DFT results

| Formula | Space group | Functional | DOS at the Fermi level [per eV per atom] |
|---|---|---|---|
| ordered CaRh2In0.5Ga1.5 | P-4m2, tetragonal | r2SCAN | 0.35 |
| Ga6 Sc1 Y1 | P-6m2, hexagonal | r2SCAN | 0.28 |
| Si6 V5 W5 | Amm2, orthorhombic | r2SCAN | 0.66 |
| Mg6 Rh5 Sn1 | Immm, orthorhombic | r2SCAN | 0.25 |
| Au1 Ca1 La1 Sn1 | F-43m, cubic | r2SCAN | 0.14 |
| Al1 Y3 Zn3 | C2/m, monoclinic | r2SCAN | 0.84 |
| Ba1 Mg4 Y1 | F-43m, cubic | r2SCAN | 0.66 |
| ordered YPd2Ga1.5Al0.5 | P-4m2, tetragonal | r2SCAN | 0.59 |
| Ge1 Ru2 Ti1 | P4/mmm, tetragonal | r2SCAN | 0.043 |
| Cr1 Mn1 Ni2 | I-4m2, tetragonal | r2SCAN | 1.06 |
| Ca2 Fe1 Ir1 O6 | C2/m, monoclinic | r2SCAN+U | 0.26 |
| ordered SnTe0.5Se0.5 | R3m, rhombohedral | r2SCAN+rVV10 | 0.051 |
| YRuPdSi2 | I-4m2 | r2SCAN | 0.47 |
| Ag1 Cu7 | P4/mmm, tetragonal | r2SCAN | 0.29 |
| Ni1 Ti3 | Cmcm, orthorhombic | r2SCAN | 0.82 |
| Pt3 Th7 | P6_3mc, hexagonal | r2SCAN | 1.13 |
| Co2 Sn2 Ti1 | Pmmn, orthorhombic | r2SCAN | 0.29 |
| Lu1 Mn1 Si1 | Pnma, orthorhombic | r2SCAN | 0.69 |
| Ca2 Ga4 Ir1 Ni3 | P-4m2, tetragonal | r2SCAN | 0.46 |
| ordered LaIn0.8Ga0.2 | P4/mmm, tetragonal | r2SCAN | 0.44 |
| Ir3 La6 P1 | P2_1/m, monoclinic | r2SCAN | 0.54 |
| Au6 Mn1 Pd5 | Immm, orthorhombic | r2SCAN | 0.32 |
| Ba1 In2 Pd3 | Cmcm, orthorhombic | r2SCAN | 0.32 |
| Ga1 Mn2 Ti1 | P4/mmm, tetragonal | r2SCAN | 0.41 |
| ordered Ta0.5Nb0.5Mo | Fm-3m, cubic | r2SCAN | 0.54 |
| Ge3 P1 Pt4 Sr2 | P-4m2, tetragonal | r2SCAN | 0.44 |
| TiMoAs4 | Cm | r2SCAN | 0.057 |
| Ge1 Mg2 Ru5 Si2 | P4/mbm, tetragonal | r2SCAN | 0.45 |
| Bi2 Mg1 Pd9 | P4/mmm, tetragonal | r2SCAN | 0.23 |
| Ba2Ga4AlGe3 | P-4m2 | r2SCAN | 0.32 |
| rock-salt LaS | Fm-3m, cubic | r2SCAN+rVV10 | 0.57 |
| Al1 N1 Zr2 | P6_3/mmc, hexagonal | r2SCAN | 0.37 |